| crystal | symmetry | functional | result |
|---|---|---|---|
| Ir₂Pt₃Rh₄ | C2/m, monoclinic | DFT-r2SCAN | C44 178 GPa; C55 163 GPa; C66 174 GPa; C15 3.5 GPa; C25 -1.0 GPa; C35 3.0 GPa |
| AlPt₂Ti | Pmmm, orthorhombic | DFT-r2SCAN | bulk modulus B 198 GPa |